Computed values

At the HSE level, V_O in amorphous In-Ga-Zn-O (In:Ga:Zn = 1:2:1 at. ratio) (EF = E_CBM, μ = ½E(O2)) (remark: a learned potential made the glass; not checked against measurements) shows a standard deviation of the defect formation energy across sites (q = +2) of 0.76 eV and a standard deviation of the defect formation energy across sites (q = 0) of 0.30 eV.
According to HSE, N on O's site in amorphous In-Ga oxide (In:Ga = 2:1) (Fermi level at the conduction band minimum, against ½N2 and ½O2) (remark: a learned potential made the glass; not checked against measurements, and a related check on crystals missed) has a standard deviation of the defect formation energy across sites (q = +1) of 0.55 eV and a standard deviation of the defect formation energy across sites (q = -1) of 0.24 eV.
According to r²SCAN, a single Cl-for-O substitution in an amorphous oxide with cation composition In:Ga:Zn = 2:2:1 (EF − E_CBM = 0, vs. ½Cl2 and ½O2) (remark: a learned potential made the glass; not checked against measurements) has a standard deviation of the defect formation energy across sites (q = +1) of 0.72 eV.
At the DD-PBE0 level, Cl on O's site in amorphous In-Ga-Zn oxide (In:Ga:Zn = 1:1:2) (Fermi level at the conduction band minimum, against ½Cl2 and ½O2) (remark: a learned potential made the glass; not checked against measurements; some of its traps are shallow in r2SCAN, and may ionise in a larger cell) shows a standard deviation of the defect formation energy across sites (q = -1) of 1.23 eV.
According to HSE, interstitial O in non-crystalline InGaZnO4 (EF = E_CBM, μ = ½E(O2)) (remark: a learned potential made the glass; not checked against measurements, and a related check on crystals missed) has a standard deviation of the defect formation energy across sites (q = 0) of 0.20 eV and a standard deviation of the defect formation energy across sites (q = -2) of 0.31 eV.
According to r²SCAN, interstitial Cl in amorphous Ga-Zn oxide (Ga:Zn = 1:5) (Fermi level at the conduction band minimum, against ½Cl2) (remark: a learned potential made the glass; not checked against measurements) has a standard deviation of the defect formation energy across sites (q = -1) of 0.32 eV.
According to HSE, fluorine interstitial defect in amorphous In-Ga-Zn oxide of metal composition In:Ga:Zn = 4:1:1 (EF = E_CBM, μ = ½E(F2)) (remark: a learned potential made the glass; not checked against measurements) has a standard deviation of the defect formation energy across sites (q = -1) of 0.24 eV.
According to DD-PBE0, nitrogen substituting for oxygen in amorphous indium zinc oxide with In:Zn = 1:5 (EF − E_CBM = 0, vs. ½N2 and ½O2) (remark: a learned potential made the glass; not checked against measurements, and a related check on crystals missed) has a standard deviation of the defect formation energy across sites (q = +1) of 0.40 eV and a standard deviation of the defect formation energy across sites (q = -1) of 0.22 eV.